Calculated properties

crystal & system & theory & remark & substitutional-solute segregation energy to the NiAl fracture surface from bulk NiAl (negative for favorable segregation) [eV] \\
\hline
Ru substituting for Ni at the coincidence interface of NiAl(110) with Ru(0001) & 1 solute per 0.93 nm², 8:15 surface unit cell match, twist angle 30°, Ru strain -0.2% and -2.2% & r²SCAN & not checked against measurements; an idealized interface, with no sites tried inside the Ru; the conductor would break within itself first & 0.04 \\